When rhombohedral hafnium tin platinum selenide HfSnPtSe6 [R3] (-2.4% biaxial strain in the (0001) plane) is calculated with HSEsol, the calculated minimum vertical band gap is 1.812 eV.
We ran evGW@r2SCAN on tetragonal tin silicide SnSi5 [I-4m2] (+1.5% uniaxial strain along [001]) and found that its calculated minimum vertical band gap is 1.023 eV.
We ran evGW0@r2SCAN on triclinic LaSeO3F [P-1] (-4.5% uniaxial strain along [001], other dimensions held) and found that its calculated minimum vertical band gap is 7.237 eV.
When rhombohedral Sr2SeTe [R3m] is calculated with PBEsol+D3(BJ), the calculated minimum vertical band gap is 2.445 eV.
When Hf3SnO8 [C2/m] is calculated with DFT-HSE06, the calculated minimum vertical band gap is 4.511 eV.
We ran DFT (LDA) on tetragonal platinum sulfide PtS [P4_2/m] (+0.75% biaxial strain in the (001) plane) and found that its calculated minimum vertical band gap is 0.212 eV. Experiment gives unstrained PtS (P42/mmc) a band gap of 0.64 eV (thermal gap).
We ran DFT-HSE06 on trigonal Ba3S2Se [P-3m1] (on the lattice of Pb3S2Se) and found that its calculated minimum vertical band gap is 2.367 eV.
When cubic intermetallic TiRuAl2 [F-43m] is calculated with SCAN+rVV10, the calculated minimum vertical band gap is 0.514 eV.
We ran DSH on orthorhombic SiS2 [Ibam] (+1.8% shear strain between [100] and [010]) (remark: doubtful: differences from other cells or methods may come from unequal k-meshes, smearings or other settings) and found that its calculated minimum vertical band gap is 5.167 eV.
When orthorhombic CdZn3S2Se2 [Amm2] is calculated with DFT-HSE06, the calculated minimum vertical band gap is 2.206 eV and the reciprocal of the direction-averaged inverse hole effective mass is 0.388 mₑ.
When rhombohedral copper scandium aluminum oxide CuScAl4O8 [R3m] is calculated with DFT-HSE06, the calculated minimum vertical band gap is 2.907 eV.
We ran DFT-HSE06 on orthorhombic francium nickel hydride FrNiH [Cmcm] (on the lattice of FrPdH) (remark: doubtful) and found that its calculated minimum vertical band gap is 0.771 eV.
When tetragonal barium sulfide BaS2 [I4/mcm] (+1% biaxial strain in the (001) plane) is calculated with DFT-HSE06, the calculated minimum vertical band gap is 2.717 eV.
When monoclinic Ge2S3Se [Pm] (+1% biaxial strain in the (100) plane) is calculated with B1WC, the calculated minimum vertical band gap is 1.235 eV.
When orthorhombic GeS2 [Fdd2] is calculated with DFT-HSE06, the calculated minimum vertical band gap is 3.707 eV.
When LaPtI [P-3m1] (+2.25% biaxial strain in the (0001) plane, other dimensions held) is calculated with HSE06+D3, the calculated minimum vertical band gap is 1.486 eV, the elastic strain energy is 8.374 meV atom⁻¹ and the mean biaxial stress (tension positive) is 1.714 GPa.
When Ba2InO3Br [P4/nmm] (+1% biaxial strain in the (001) plane) is calculated with evGW@r2SCAN, the calculated minimum vertical band gap is 4.231 eV.
We ran HSEsol on MgBe2ZnSe4 [P-42m] and found that its calculated minimum vertical band gap is 3.503 eV and its reciprocal of the direction-averaged inverse hole effective mass is 0.388 mₑ.
We ran DFT-HSE06 on rhombohedral Pb5S3Se2 [R-3m] and found that its calculated minimum vertical band gap is 0.797 eV.
When Mg2Si [Fm-3m] is calculated with DFT-HSE06, the calculated minimum vertical band gap is 2.575 eV. As measured, it has a smallest direct gap of 2.1 eV (fluorite, Γ15 to Γ1 transition, from optical spectra).
When cubic beryllium oxide BeO2 [Pa-3] is calculated with ωB97X, the calculated minimum vertical band gap is 12.67 eV.
When rhombohedral CdInAsS [R3m] is calculated with DFT-r2SCAN, the calculated minimum vertical band gap is 0.523 eV.
We ran TPSSh on tetragonal sodium silver telluride NaAgTe [P4/nmm] and found that its calculated minimum vertical band gap is 1.084 eV.
We ran DFT-HSE06 on orthorhombic La2S2Te [Immm] and found that its calculated minimum vertical band gap is 3.036 eV.